Computed values

When SrLaAuTe3 (Cmcm, No. 63) is calculated with r2SCAN+rVV10, the shear modulus is 11.6 GPa, the elastic modulus is 31.6 GPa, the Poisson coefficient is 0.37, the calculated density is 6.95 g/cm3, the B is 40.2 GPa and the universal elastic anisotropy index is 13.